Calculated properties

We ran DFT-PBEsol on trigonal Fe3Pt2 intermetallic (space group P-3m1) (on the lattice of Fe3Ni2) (remark: doubtful) and found that its magnetocrystalline anisotropy energy (positive for an easy axis) is -1.561 meV atom⁻¹.
We ran rVV10 on tetragonal CuFeBi intermetallic (space group P4/nmm) (remark: doubtful) and found that its magnetocrystalline anisotropy energy (positive for an easy axis) is -0.320 meV atom⁻¹ and its K_MCA (> 0 for an easy axis) is -2.815 MJ/m³.
When tetragonal Sc3CoIn2 intermetallic (space group P4/mmm) (at 5 GPa) is calculated with DFT-PBEsol (remark: doubtful: differences from other cells or methods may come from unequal k-meshes, smearings or other settings), the magnetocrystalline anisotropy energy (positive for an easy axis) is 0.000 meV atom⁻¹ and the K_MCA (> 0 for an easy axis) is -0.001 MJ/m³.
We ran WC on trigonal Co2Pt intermetallic (space group P-3m1) (+2% biaxial strain in the (0001) plane) (remark: doubtful) and found that its magnetocrystalline anisotropy energy (positive for an easy axis) is 0.013 meV atom⁻¹ and its K_MCA (> 0 for an easy axis) is 0.168 MJ/m³.
When tetragonal FeIr2Zn intermetallic (space group P4/mmm) is calculated with DFT-PBEsol (remark: doubtful), the magnetocrystalline anisotropy energy (positive for an easy axis) is 0.167 meV atom⁻¹ and the K_MCA (> 0 for an easy axis) is 2.035 MJ/m³.
We ran DFT (LDA) on cubic ordered Hf0.5Zr0.5Fe2 (space group F-43m) (remark: doubtful) and found that its magnetocrystalline anisotropy energy (positive for an easy axis) is 0.000 meV atom⁻¹, its K_MCA (> 0 for an easy axis) is 0.000 MJ/m³ and its orbital moment of the most magnetic element is 0.060 μ_B.
When IrNi4 (space group I4/mmm) is calculated with DFT-PBEsol (remark: doubtful), the magnetocrystalline anisotropy energy (positive for an easy axis) is 0.083 meV atom⁻¹ and the K_MCA (> 0 for an easy axis) is 1.183 MJ/m³.
We ran DFT-PBEsol on tetragonal CrPd2Ag intermetallic (space group P4/mmm) (at 8 GPa) (remark: doubtful: differences from other cells or methods may come from unequal k-meshes, smearings or other settings) and found that its magnetocrystalline anisotropy energy (positive for an easy axis) is -0.002 meV atom⁻¹ and its K_MCA (> 0 for an easy axis) is -0.024 MJ/m³.
We ran DFT-PBEsol on TaMnCu6 (space group P4/mmm) (on the lattice of TaMnNi6) (remark: doubtful) and found that its magnetocrystalline anisotropy energy (positive for an easy axis) is -0.487 meV atom⁻¹ and its K_MCA (> 0 for an easy axis) is -6.845 MJ/m³.
We ran DFT-PBEsol on tetragonal Fe4IrCoSi2 (iron iridium cobalt silicide) (space group P-4m2) (remark: doubtful) and found that its magnetocrystalline anisotropy energy (positive for an easy axis) is -0.035 meV atom⁻¹ and its K_MCA (> 0 for an easy axis) is -0.499 MJ/m³.
When CrCu5 (space group Cmmm) (on the lattice of CrNi5) is calculated with DFT-PBEsol (remark: doubtful), the magnetocrystalline anisotropy energy (positive for an easy axis) is -0.013 meV atom⁻¹ and the K_MCA (> 0 for an easy axis) is -0.200 MJ/m³.
When CoNi (space group Pmma) (at 20 GPa) is calculated with DFT (LDA) (remark: doubtful), the magnetocrystalline anisotropy energy (positive for an easy axis) is -0.007 meV atom⁻¹ and the K_MCA (> 0 for an easy axis) is -0.118 MJ/m³. Measurements on Co0.5Ni0.5 (alloy, Fm-3m) at ambient pressure find a magnetic anisotropy constant of -0.0108 MJ/m³ (293 K, K1; composition in %).